According to r2SCAN+rVV10, the reaction Ga-O + H2 → Ga-H + H-O of one molecule with one Ga-O bond in InGaZnO4 glass (at one 1.86 Å bond picked as typical, with the attacked Ga bonded to 4 O, and the leaving O to 2 Ga, 1 Zn and 1 In at angles of 83°, 98° and 116° to the bond, at the transition state) (remark: a learned potential made the glass; other bonds change too; reducing the cations instead may be far more favourable; the attacked bond doesn't fully break) has an imaginary wavenumber with the rest of the glass held still of 824 cm-1, a distance from the attacked Ga to the leaving O of 2.48 Å, a distance from the attacked Ga to the molecule's attacking H of 1.80 Å, a distance from the molecule's attacking H to the transferred H of 0.93 Å and a distance from the leaving O to the transferred H of 1.31 Å.
At the r²SCAN level, thiospinel Ir2CuS4 (relaxed using the r2SCAN functional) shows a product ρλ of resistivity and mean free path (constant mean free path) of 24.8 ×10⁻¹⁶ Ω m².
At the RPBE//rev-vdW-DF2 level, BN(C(CH3)(NCH3))(CH3)_ad → Me-amd_ad + B_ad at the iridium (111) surface (Me-amd: N,N'-dimethylacetamidinate) (remark: not checked against measurements) shows a reaction energy (each species adsorbed separately) of 1.11 eV.
According to GGA-PBEsol, the band of the O-H stretch of OH bonded to two Al (one mode per cell) at the reacting site after the step O-H* + Hf(MeCp)2Me(OMe) → O-Hf(MeCp)2(OMe)* + CH4 on hydroxylated α-Al2O3(0001) (15.3 bridging OH/nm²) (simulation cell of 1.4 nm²) (remark: such values missed their lab check in r2SCAN+rVV10; the product may have lower forms) has a harmonic wavenumber of 3659 cm-1.
At the r2SCAN+rVV10//rev-vdW-DF2 level, the decomposition of surface-bound NH2N to surface-bound NHN and hydrogen adatom on Ru(10-15) (remark: the same calculation in rev-vdW-DF2 missed its lab check) shows an activation barrier from the adsorbed reactant of 0.68 eV.
According to r²SCAN, an O atom (bonded to 1 In and 2 Ga; 4.00 Å from the defect) at an O vacancy holding two H (charge 0; as two H on metals; the missing O was bonded to 3 In and 1 Zn; nearest metals In at 2.0 Å, In at 2.2 Å, In at 2.3 Å, Zn at 3.1 Å and Ga at 3.6 Å) in non-crystalline In–Ga–Zn oxide with [In]:[Ga]:[Zn] = 2:1:1 (remark: not checked against measurements; a learned potential made the glass; with the core hole its sign may differ) has an initial-state O 1s binding-energy shift (relative to its element's mean in the defect-free film) of 0.19 eV and an initial-state O 1s binding-energy shift (relative to the same atom without the defect) of 0.00 eV.
According to r2SCAN+rVV10, Mo(NMe2)4 adsorbed on bare Mo(110) (molecular adsorbate, areal density 0.89 nm⁻²) (remark: this method missed its lab check; partly dissociated, with a bond stretched by over 18%) has an adsorption energy (negative if bound) of -4.31 eV.
At the rev-vdW-DF2//r2SCAN+rVV10 level, the etch step F(g) → F (on its neighbour Si), with the surface's Si-Si parted (the first reaction of F• near the Ge-Si dimer bond of (*Ge)2(*SiF)GeF) on Si0.5Ge0.5(100) 2×1 with a single F bonded to each dimer atom (cell area 1.22 nm²) (remark: r2SCAN+rVV10 missed its lab check on barriers; a barrierless path may exist; a lower path may exist; a structure isn't fully relaxed; another bond may react more easily; its electronic state is in doubt; one random arrangement of the alloy; semilocal DFT tends to lower or remove radicals' barriers; the etchant has already bound at the start; the saddle covers only part of the step; the saddle may be that of another motion) shows a reverse barrier of 0.79 eV.
At the HSE level, V_O with added F near the a-SiO2/a-InGaZnO4 interface (model 2) (a-InGaZnO4 side of interface 2, d = 2.1 Å) (remark: one site in one model; a lower structure may be missing; not checked against measurements) shows a binding energy (positive if bound) relative to a free F atom (Fermi level at the VBM of amorphous InGaZnO4) of 1.86 eV, a binding energy (positive if bound) relative to a free F atom (Fermi level at mid-gap of amorphous InGaZnO4) of 3.17 eV and a binding energy (positive if bound) relative to a free F atom (Fermi level at the CBM of amorphous InGaZnO4) of 4.48 eV.
At the HSE06-D3(BJ) on r2SCAN+rVV10 geometries level, one Kr atom on free-standing monolayer h-BN with a ten-atom hole (two fused rings) whose 8 rim atoms each carry one H (the relaxed defect's two sides differ, and one is called the upper) (remark: r2SCAN+rVV10 missed its lab check on the few such cases measured; partly strain, at r2SCAN+rVV10's lattice constant) shows an energy relative to the free gas (at the transition state for passing through) of 0.48 eV and a barrier to pass through the sheet from its physisorption well on the upper side of 0.60 eV.
According to PBEsol on r2SCAN geometries, Co on Hf's site in HfN in Fm-3m (rich limits set by the pure elements or spontaneous vacancies, ignoring other compounds) (remark: not checked against measurements) has a solution energy (Hf-rich, Co from bulk Co) of 3.49 eV and a solution energy (N-rich, Co from bulk Co) of 1.59 eV.
According to LAK on r2SCAN geometries, a Zn atom (neighbours O at 1.98, 2.01, 2.06 and 2.11 Å; nearest metal In at 2.97 Å; 2.02 Å from the defect) at an O vacancy (charge +1; the missing O was bonded to 2 Ga and 1 Zn; nearest metals Ga at 1.7 Å, Zn at 2.0 Å, Ga at 2.3 Å, Zn at 3.0 Å and In at 3.1 Å) in non-crystalline In–Ga–Zn oxide with [In]:[Ga]:[Zn] = 2:1:2 (remark: a learned potential made the glass; it may ionize in a larger cell; this form is never the stable one in HSE06) has a net s spin on the atom (in its PAW sphere) of 0.004 electrons, a net p spin on the atom (in its PAW sphere) of 0.010 electrons and a net d spin on the atom (in its PAW sphere) of 0.012 electrons.
According to HSE06 on r2SCAN geometries, Bi-doped 4H-SiC (P6₃mc, 3.0×10²¹ cm⁻³, 6.25% of C sites substituted) (ordered array of neutral impurities on hexagonal (h) sites, 4 nearest-neighbor Si, pure host's r2SCAN lattice, local symmetry 3m, spin-orbit coupling neglected) (remark: not checked against measurements; another form is close in energy, and other methods may prefer it; the valence band edge is ill-defined) has a calculated mean energy of the lowest minority-spin Bi p level in the gap (above the valence band edge) of 0.41 eV, a calculated bottom of the lowest minority-spin Bi p level in the gap (above the valence band edge) of 0.25 eV, a calculated top of the lowest minority-spin Bi p level in the gap (above the valence band edge) of 0.91 eV, a filling of the lowest minority-spin Bi p level in the gap of 100 % and a share on Bi of the lowest minority-spin Bi p level in the gap of 37 %.
According to RPA@PBEsol//r2SCAN+rVV10, the reaction Cl(surface) + HF(g) → F(surface) + HCl(g) on Si(100)-(2×1):Cl (one Cl on each dimer atom) with 5.1 Cl per nm² replaced by F (cell area 1.18 nm²) (remark: r2SCAN+rVV10 missed its lab check on metals) has a mean reaction energy (from zero up to this coverage) of -0.15 eV.
At the rev-vdW-DF2 level, Mn_2/graphene (most stable configuration found, no reaction with the surface) (remark: the same calculation in r2SCAN+rVV10 missed its lab check) shows a binding energy per atom against isolated adatoms (positive if bound) of 0.64 eV, an energy to detach one atom as an isolated adatom of 1.28 eV and a binding energy per atom against free atoms (positive if bound) of 0.84 eV.
At the PBE0-D3(BJ) level, gaseous InMe2(NiPr2) shows a In-C distance (centre to ligand) of 2.152 Å, a In-N distance (centre to ligand) of 2.040 Å, an intrinsic atomic orbital charge on the central In of 0.94 e and a Bader charge on the central In of 1.32 e.
According to transition-state theory on rev-vdW-DF2//r2SCAN+rVV10, the reaction GaH(g) + H* → GaH2* (insertion in a surface bond) at a surface In atom on InN(0001) with adsorbed H (θ(H) = 3/4, in-plane cell area 1.30 nm²) (remark: not checked against measurements) has a log10 of the rate constant of crossing the barrier in s⁻¹ (from the adsorbed state, 400 °C) of 6.4, a log10 of the rate constant of crossing the barrier in s⁻¹ (from the adsorbed state, 550 °C) of 7.6 and a log10 of the rate constant of crossing the barrier in s⁻¹ (from the adsorbed state, 700 °C) of 8.4.
At the rev-vdW-DF2 level, Mo(NH2)Cl2 adsorbed on Mo/N-terminated β-Mo2N(001) (remark: this method missed its lab check; some starts fell apart, so it may be short-lived) shows a formation energy (against Mo(s), HCl(g), NH3(g) and H2(g)) of -3.84 eV.
According to r2SCAN+rVV10 with HSE06 band edges, the point defect Ru_i in ordered In0.75Al0.25As in P-43m (atomically ordered alloy, growth limit most favourable to defect formation, ruthenium chemical potential of -0.63 eV measured from the element) (remark: a lower state may be missing; not checked against measurements) has a formation energy with Fermi level at valence band top (charge +3) of 3.24 eV, a formation energy with Fermi level at valence band top (charge +2) of 2.50 eV, a formation energy with Fermi level at valence band top (charge +1) of 2.88 eV, a formation energy with Fermi level at valence band top (charge 0) of 3.56 eV, a formation energy with Fermi level at valence band top (charge -1) of 5.18 eV and a formation energy with Fermi level in mid gap of 3.40 eV.
At the r²SCAN level, the point defect Bi_Hf in zircon-type HfSiO4 (most stable configuration of each charge state) (remark: not checked against measurements) shows a transition level above valence band (0/-1) of 1.40 eV, a pressure coefficient of the transition level's height above the valence band (0/-1) of 38 meV/GPa and a pressure coefficient of the transition level's depth below the conduction band (0/-1) of -13 meV/GPa.
At the DD-PBE0 + transition-state theory with r2SCAN prefactors level, an O vacancy in amorphous In-Ga oxide (In:Ga = 1:1) (180-atom sample no. 6) (remark: a learned potential made the glass; not checked against measurements) shows a log10 of the defect's diffusivity in cm²/s (at 100 °C, Fermi level at the conduction band minimum, with trapping at charge 0) of -20.6, a log10 of the defect's diffusivity in cm²/s (at 200 °C, Fermi level at the conduction band minimum, with trapping at charge 0) of -16.4, a log10 of the defect's diffusivity in cm²/s (at 300 °C, Fermi level at the conduction band minimum, with trapping at charge 0) of -13.5 and a log10 of the defect's diffusivity in cm²/s (at 400 °C, Fermi level at the conduction band minimum, with trapping at charge 0) of -11.6.
At the GGA-PBEsol level, interstitial C at the metastable form of the coincidence interface of Al3Sc(111) with N-terminated wurtzite AlN(000-1) (solute coverage 1 atom per 1.16 nm², 4:13 coincidence cell, 13.9° rotation, AlN strained 3.2% and 3.2%) (remark: the same calculation in r2SCAN missed its lab check; an idealized interface, with no sites tried inside the AlN; the clean interface may be only metastable; the conductor would break within itself first; the fracture surfaces are metastable; includes a transfer of charge that parted faces wouldn't have) shows a Rice-Wang change in the work of separation per solute atom (negative if embrittling) (solute on the AlN fracture surface) of -1.44 eV.
At the PBEsol on r2SCAN geometries level, an interstitial Zn atom in amorphous hydrogenated silicon carbonitride, a-SiCN:H, containing 39 at.% H (charge q = +1, EF − E_VBM = Eg/2, mean of the per-cell minimum-energy sites) (remark: not checked against measurements; the glass is a bond-switching model) shows a solution energy (against bulk Zn) of 2.28 eV and a solution energy (against a free Zn atom) of 0.70 eV.
According to CCSD(T)//PBE0-D3(BJ), the gas-phase reaction Ga(iPr-amd) → Ga + iPr-amd (iPr-amd: N,N'-diisopropylacetamidinato) (remark: not checked against measurements) has a bond dissociation enthalpy at 298 K of 358.6 kJ/mol.